DFT results

tetragonal SrNiC in I4/mmm
functional: r²SCAN
density: 4.64 g/cm³
energy above competing phases: 243 meV/atom
cohesive energy: 4.60 eV/atom

orthorhombic BiPaS$_4$ in Pmc2$_1$
functional: r2SCAN+rVV10
volume: 21.8 Å³/atom